trigonal NbS3Se3Sn2 (#156), biaxially strained by -4.5% in the (0001) plane, cell otherwise fixed by r2SCAN+rVV10 => N(EF) 0.231 states/eV per atom
cubic C4SiZr3 (#215) by PBEsol => E_f 0.0 eV atom⁻¹
trigonal CdSSe2Sn2 (#156), fixed PbSn2SSe2 cell by PBEsol (remark: doubtful: a control may not isolate what it is meant to, or may not be quite as described) => C11 50.83 GPa, C12 32.66 GPa, C13 5.16 GPa, C33 9.97 GPa, C44 -9.79 GPa
hexagonal AgAuO4Sc2 (#187), fixed AgAuIn2O4 cell by PBEsol => average distance from each atom to its closest neighbor 2.110 Å, Sc-site bond length averaged over the 6 nearest neighbours 2.157 Å